DFT results

DFT-r2SCAN gives Ni4Cu3Zn (I4/mmm) (-1.6% biaxial strain in the (100) plane) an energy difference ΔE with respect to the unstrained lattice of 7.023 meV per atom and a mean biaxial stress (tension positive) of -6.513 GPa.
DFT-r2SCAN gives tetragonal CoNiP (No. 129) ((100)-plane biaxial strain: -1.5%) (remark: doubtful) an energy difference ΔE with respect to the unstrained lattice of 6.136 meV per atom.
PET-OMat-S+D3(BJ) (machine-learned potential) predicts that Ga6TeSe2S3 (P3m1) (+1% uniaxial strain along [1-100]) has an energy difference ΔE with respect to the unstrained lattice of 0.614 meV per atom and a uniaxial normal stress (compression negative) of 0.822 GPa.
PET-OMat-S (machine-learned potential) gives triclinic W2Mo2Ni (No. 1) (under biaxial strain of +1.5% in the (001) plane, other dimensions fixed) an energy difference ΔE with respect to the unstrained lattice of 10.53 meV per atom and a mean biaxial stress (tension positive) of 7.200 GPa.
DFT-PBEsol predicts that orthorhombic AgC2N3 (No. 63) (+1% [001] uniaxial strain) has an energy difference ΔE with respect to the unstrained lattice of 0.285 meV per atom and a uniaxial normal stress (compression negative) of 0.519 GPa.
DFT-PBEsol predicts that monoclinic Ca5Pt4 (No. 12) ((001)-plane biaxial strain: +1.5%) has an energy difference ΔE with respect to the unstrained lattice of 2.518 meV per atom and a mean biaxial stress (tension positive) of 1.197 GPa.
PET-OMat-S (machine-learned potential) predicts that CrPd2 (P21/m) (+1.2% biaxial strain in the (001) plane) has an energy difference ΔE with respect to the unstrained lattice of 2.087 meV per atom and a mean biaxial stress (tension positive) of 1.749 GPa.
r2SCAN+D3(BJ) gives Sb2Se2Te (R-3m) (-1% uniaxial strain along [0001]) an energy difference ΔE with respect to the unstrained lattice of 0.277 meV per atom and a uniaxial normal stress (compression negative) of -0.311 GPa.